Calculated properties

1. LuTaO4 (P-4m2): PW91 hole effective mass m$_h$* harmonically averaged over directions 1.442 m₀
2. 1T-hafnium(IV) sulfide (P-3m1): LDA (VWN) hole effective mass m$_h$* harmonically averaged over directions 0.720 m₀
3. GeSi5N8 (I-4), +1.5% uniaxial strain along [110]: GFN1-xTB (tight binding) (remark: doubtful) hole effective mass m$_h$* harmonically averaged over directions 2.436 m₀
4. ordered Ga$_{0.875}$Al$_{0.125}$P (P-4m2), (001) in-plane biaxial strain of +2.4%, no out-of-plane cell relaxation: r2SCAN+D3(BJ) hole effective mass m$_h$* harmonically averaged over directions 0.236 m₀, E(ε) − E(0) 14.23 meV/atom, mean in-plane stress (negative in compression) 4.506 GPa
5. SrPbTiSnO$_6$ (Pmmm): PW91 (remark: doubtful) hole effective mass m$_h$* harmonically averaged over directions 0.612 m₀
6. Sn$_2$BiTaO$_6$ (Pmm2): LDA (remark: doubtful) hole effective mass m$_h$* harmonically averaged over directions 1.437 m₀
7. CuNbO$_3$ (R-3c): LDA hole effective mass m$_h$* harmonically averaged over directions 2.458 m₀
8. ordered Cd$_{0.5}$Zn$_{0.5}$Cl$_2$, ultrathin sheet, +3.6% equibiaxial in-plane strain: PBEsol (remark: doubtful) hole effective mass m$_h$* harmonically averaged over directions 1.970 m₀
9. B$_3$Sb$_2$As (Imm2), (001) in-plane biaxial strain of +1.5%, no out-of-plane cell relaxation: TASK hole effective mass m$_h$* harmonically averaged over directions 0.176 m₀
10. InSbSeTe2, sheet, +6% biaxial strain in its plane: PW91 hole effective mass m$_h$* harmonically averaged over directions 0.677 m₀
11. ordered MoSe$_{0.5}$S$_{1.5}$, ultrathin sheet, +1.2% uniaxial strain along the shortest lattice vector: PBE (remark: doubtful) hole effective mass m$_h$* harmonically averaged over directions 3.087 m₀
12. nickelous iodide, ultrathin sheet: WC hole effective mass m$_h$* harmonically averaged over directions 0.509 m₀, maximum spin magnetic moment on a single atom 1.244 Bohr magnetons
13. ZnSnSeTe (R3m): PBE hole effective mass m$_h$* harmonically averaged over directions 0.483 m₀
14. InLiH$_2$F$_2$ (R3m): mBJ hole effective mass m$_h$* harmonically averaged over directions 1.299 m₀
15. CsKHCl (P4mm), ε_[001] = +1.2%, uniaxial: r²SCAN (remark: doubtful) hole effective mass m$_h$* harmonically averaged over directions 1.165 m₀
16. WSeTe (P6$_3$mc): LDA hole effective mass m$_h$* harmonically averaged over directions 0.964 m₀
17. Ba$_3$HfTi$_2$O$_9$ (Pmm2): PBEsol (remark: doubtful) hole effective mass m$_h$* harmonically averaged over directions 1.206 m₀
18. Cd$_2$Mg$_3$Se$_3$Te$_2$ (R3m): TPSS hole effective mass m$_h$* harmonically averaged over directions 0.349 m₀
19. AlLuTa$_2$O$_8$ (P2): PBEsol hole effective mass m$_h$* harmonically averaged over directions 1.629 m₀
20. Li$_6$S$_2$HBr (C2): optB88-vdW hole effective mass m$_h$* harmonically averaged over directions 1.376 m₀
21. lithium zinc phosphide (F-43m), +2.25% uniaxial deformation along [110], cell otherwise fixed: PBEsol hole effective mass m$_h$* harmonically averaged over directions 0.219 m₀, E(ε) − E(0) 3.183 meV/atom, axial stress under uniaxial loading (tensile positive) 3.055 GPa
22. ZrGe$_3$O$_8$ (C222): GLLB-SC hole effective mass m$_h$* harmonically averaged over directions 2.695 m₀
23. KLiTa$_2$O$_6$ (R3): PBE (remark: doubtful) hole effective mass m$_h$* harmonically averaged over directions 1.915 m₀
24. PbGe$_5$Si$_{10}$ (P1): PBEsol (remark: doubtful: the gap is so narrow that the bands may be inverted) hole effective mass m$_h$* harmonically averaged over directions 0.160 m₀